Computed values

Formula  Space group  Case  Method  Remark  Result
diamond cubic Si  No. 227  Zn_Si-Zn_Si complex, charge -1, spin 1/2, about C2h symmetry, nucleus: Si with 3 Si at 2.33 to 2.36 Å and 1 Zn at 2.38 Å, with the most spin, mean of 4 alike  r²SCAN on HSE06 geometries  probably depends on the cell's size  Voronoi atomic spin population ρ 0.082 electrons
beta-Si3N4  No. 176  Ti_Si-v_N complex, charge -2, spin 1/2, on the N site with 3 Si at a mean 1.74 Å, about Cs symmetry, nucleus: Ti with 3 N at 2.00 to 2.02 Å, part of the defect and with the most spin  HSE06 hybrid DFT  -  Voronoi atomic spin population ρ 0.830 electrons; s-projected spin magnetization within the atom's PAW sphere 0.007 electrons; p-projected spin magnetization within the atom's PAW sphere 0.012 electrons; d contribution to the site's PAW-sphere spin magnetisation 0.723 electrons